DFT results

We ran transition-state theory on rev-vdW-DF2//r2SCAN+rVV10 on the reaction [C6H5N]H* + AlCl3 → [C6H5N]AlCl2* + HCl at a full inhibitor layer of aniline (bound by aniline → C6H6N* + ½ H2; 2.6 per nm²) on bare Mo(110) slab (1.54 nm² cell, gas at 10 Pa) (remark: not checked against measurements; from a constrained structure, not a true saddle; the products lie above the transition state; with estimated vibrations) and found that its Arrhenius activation energy of the reaction from the adsorbed state (250 °C) is 1.95 eV, its log10 of the rate constant of the reaction from the adsorbed state in s⁻¹ (250 °C) is -5.7 and its log10 of the reaction probability per collision (250 °C) is -8.4.

When the reaction [C4H9S]* + Cu(hfac)2 → hfac* + [C4H9S]Cu(hfac) (Cu(hfac)2 = bis(hexafluoroacetylacetonato)copper) at a full inhibitor layer of butanethiol (bound by BuSH → C4H9S* + ½ H2; 6.1 per nm²), less one molecule per cell, on bare Cu(111) slab (1.48 nm² cell, gas at 10 Pa) is calculated with transition-state theory on r2SCAN+rVV10 (remark: not checked against measurements; a surface atom is drawn up, over an unknown barrier; from a constrained structure, not a true saddle; the adsorbed precursor is ionized, so this holds only at about one per cell; with estimated vibrations), the Arrhenius activation energy of the reaction from the adsorbed state (250 °C) is 2.41 eV, the log10 of the prefactor of the reaction from the adsorbed state in s⁻¹ (250 °C) is 14.0 and the log10 of the rate constant of the reaction from the adsorbed state in s⁻¹ (250 °C) is -9.2.